Calculated properties

intralayer interstitial B in free-standing monolayer MoSe$_{2}$ (2H phase) by rev-vdW-DF2 (remark: not checked against measurements) → q = 0 formation energy w.r.t. α-B 2.72 eV
W-site Ni in free-standing 2H-WS$_{2}$ single layer by r²SCAN+rVV10 (remark: not checked against measurements) → defect formation energy at q = 0 with bulk fcc Ni and bcc W reservoirs 4.44 eV